Calculated properties

Task: estimate the rev-vdW-DF2 on r2SCAN+rVV10 geometries result for one Zn atom on unsupported monolayer h-BN with one missing B atom (remark: not checked against measurements; leaving the opening costs more).
Answer: barrier to pass through the sheet from where it lands 0.73 eV

Q: What does RPBE on r2SCAN+rVV10 geometries give for lone tungsten adatom on suspended monolayer 1H-MoS₂ with one Mo and three of its coordinating S atoms missing, cut from the upper surface (remark: not checked against measurements; leaving the opening costs more)?
A: The barrier to pass through the sheet from where it lands (from above) is 0.12 eV and the barrier to pass through the sheet from where it lands (from below) is 0.37 eV.

Q: What does rev-vdW-DF2 on r2SCAN+rVV10 geometries give for W/1H-MoTe₂ free-standing monolayer with one Te2 double vacancy, both Te atoms of a column removed (one W atom) (remark: not checked against measurements; the top is a crossing of two electronic states; leaving the opening costs more)?
A: The barrier to pass through the sheet from where it lands is 0.94 eV.

Task: estimate the rev-vdW-DF2 on r2SCAN+rVV10 geometries result for single Sb adatom on a free-standing pristine 1T-ZrS₂ monolayer (remark: not checked against measurements).
Answer: barrier to pass through the sheet from where it lands 2.75 eV

Q: What does RPBE on r2SCAN+rVV10 geometries give for Zn single atom + 2 V_S2 (adjacent columns) in free-standing 1H-MoS₂ monolayer (remark: not checked against measurements)?
A: The barrier to pass through the sheet from where it lands is 2.04 eV.

Task: estimate the r2SCAN+rVV10 result for one N atom on free-standing graphene with a six-atom hole (one ring) whose 6 rim atoms are replaced by N (remark: r2SCAN+rVV10 missed the one such barrier measured; the atom falls into the opening, which then holds it; a hop in from further out wasn't calculated; leaving the opening costs more; changing places with one of the sheet's atoms may be far easier).
Answer: barrier to pass through the sheet from where it lands 0.00 eV

Q: What does rev-vdW-DF2 on r2SCAN+rVV10 geometries give for one Ir atom on free-standing pristine monolayer 1T-HfS2 (remark: not checked against measurements; may not be converged)?
A: The barrier to pass through the sheet from where it lands is 1.95 eV.

Task: estimate the rev-vdW-DF2 on r2SCAN+rVV10 geometries result for one In atom on unsupported monolayer h-BN with one missing B atom (remark: not checked against measurements; leaving the opening costs more).
Answer: barrier to pass through the sheet from where it lands 1.35 eV

Task: estimate the RPBE on r2SCAN+rVV10 geometries result for Al single atom + 2 V_S2 (adjacent columns) in free-standing 1H-WS₂ monolayer (remark: not checked against measurements; leaving the opening costs more).
Answer: barrier to pass through the sheet from where it lands 1.32 eV

Task: estimate the HSE06+rVV10 on r2SCAN+rVV10 geometries result for one Ta atom on free-standing monolayer 1H-MoS2 with a 21.8° tilt boundary of pentagons and heptagons, with Mo-Mo bonds (remark: not checked against measurements; leaving the opening costs more).
Answer: barrier to pass through the sheet from where it lands 0.81 eV and barrier to pass through the sheet from its deepest site 1.24 eV

Q: What does rev-vdW-DF2 on r2SCAN+rVV10 geometries give for 1T-TiS₂ monolayer, free-standing, with adjacent upper-face and lower-face S vacancies at minimum separation and one Rh atom (remark: not checked against measurements; the empty opening is metastable; a trap on the path costs more to leave; assumes that the spin changes freely)?
A: The barrier to pass through the sheet from where it lands is 0.51 eV.

Q: What does RPBE on r2SCAN+rVV10 geometries give for one Ni atom on free-standing monolayer 1H-WS2 with two S vacancies, one in each face and as close as they can be (remark: not checked against measurements)?
A: The barrier to pass through the sheet from where it lands is 3.04 eV.